DFT results

According to SevenNet-0+D3(BJ) (machine-learned potential), cubic H$_{8}$PNF$_{2}$ [F$\bar{4}$3m, cubic] has an E$_{f}$ of -0.7 eV atom⁻¹.